Computed values

Crystal; Symmetry; Functional; Average volume per atom [Å^3/atom]
Ag2PbSiS2Se2; Fmm2; r2SCAN; 24.8